{"formula": "NbMo₂F₉", "sg": "P3̄m1", "xc": "r²SCAN+U", "density ρ [g/cc]": 3.60, "ΔE vs. competing phases [meV per atom]": 94}